Computed values

formula & system & functional & remark & surface stress along the 5.08 Å cell edge (tensile positive) [N/m] & in-plane surface stress normal to the 5.08 Å lattice vector (positive = tensile) [N/m] & magnitude of the surface shear stress along the 5.08 Å cell edge [N/m] \\
\hline
unsupported 6-cation-layer ZrO$_2$ (110) slab cleaved from the tetragonal P42/nmc phase & (a, b, c) = (3.6, 3.6, 5.2) Å for indexing, 2:1 F-for-O exchange on both faces, 1 O replaced per face per 26 Å² cell & r2SCAN+rVV10 & not checked against measurements; it may have no barrier to the lower form; only metastable & 0.63 & 2.40 & 0.11 \\